According to r2SCAN, La4Rh2Ir (Fdd2) has a main component Vzz of the EFG tensor at Rh of -10.1 ×10²¹ V/m² and a η of the EFG at Rh of 0.23. According to r2SCAN, K3Sc2NpS6 (C2/m) has an abs(m_spin) on Np (SOC) of 3.43 Bohr magnetons. At the r2SCAN level, Sr2Ir2In3 (C2/m) shows a K0 of 71 GPa. According to r2SCAN+rVV10, Tl3ThSb3Se8 (R-3m) has a shortest Sb–Se bond length of 2.88 Å, a shortest Th–Se bond length of 2.92 Å and a shortest Tl–Se bond length of 3.23 Å.